Simulation summary

Crystal; Symmetry; Case; Method; Distance between the Al-O neighbours that the load stretches most (at 17.5% shear strain) [Å]; Distance between the Al-O neighbours that the load stretches most (at 21% shear strain) [Å]
magnesium aluminate; #227; spinel structure, shear on (111) along [-1-12], other stresses relaxed; r²SCAN; 2.080; 2.137